Computed values

BaSrHfSnO₆(100) surface (F-43m), outermost layer HfSnO₄, subsurface BaSrO₂ and, on the other side, outermost layer BaSrO₂, subsurface HfSnO₄ by r2SCAN -> mean surface energy γ 1.23 J/m2, filled surface-state position with respect to the VB maximum 0.40 eV, bulk CBM minus lowest unoccupied surface-state energy 1.78 eV, mean direction-averaged surface stress (tensile positive) 2.2 N/m